Computed values

[r2SCAN] Yb2(C2O4)(HPO3)2·4H2O (space group No. 2), (100) facet, terminated by OH (out of OH2), with H (out of OH2) and O beneath, from the bulk band edges: electron affinity χ = 6.54 eV
[HSE06] AlGaCu2S4 (space group No. 82), (101) facet, Cu-terminated, with S, Cu, S and Al beneath, from the bulk band edges: electron affinity χ = 3.43 eV
[HSE06] Sr3Te2Se (space group No. 164), (10-11) facet, terminated by half a layer of Sr, with Te, Sr and Se beneath, from the bulk band edges: electron affinity χ = 2.03 eV
[r2SCAN+U] orthoferrite FeYO3, (100) facet, terminated by 2 O, with Y beneath, from the bulk band edges: electron affinity χ = 3.56 eV
[r2SCAN+U] MoNaK2F6 (space group No. 225), (110) facet, terminated by 2 F, with K2NaMoF2 beneath, from the bulk band edges: electron affinity χ = 1.47 eV
[r2SCAN] monoclinic GaAlO3 (space group C2/m), (001) surface, ending in O over Al, from the bulk band edges: electron affinity χ = 4.46 eV
[HSE06] SnF4 (space group No. 141), (100) facet, F-terminated, with SnF2 beneath, from the bulk band edges: electron affinity χ = 7.11 eV
[r2SCAN+rVV10] GaMg2AgSe4 (space group No. 121), (110) facet, Se-terminated, with 2 Mg beneath, from the bulk band edges: electron affinity χ = 4.10 eV
[HSE06] W2Cs3Cl9 (space group No. 194), (0001) facet, Cs-terminated, with 3 Cl beneath, from the bulk band edges: electron affinity χ = 2.08 eV
[r2SCAN] pseudocubic Si3P4 (space group P-43m), (100) surface, ending in Si over 2 P, from the bulk band edges: electron affinity χ = 4.45 eV
[r2SCAN+rVV10] SbS2 (space group No. 12), (110) facet, Sb-terminated, with SbS beneath, from the bulk band edges: electron affinity χ = 3.66 eV
[HSE06] triple perovskite Nb2NiBa3O9, (01-12) facet, terminated by half a layer of O, with Ba beneath, from the bulk band edges: electron affinity χ = 2.00 eV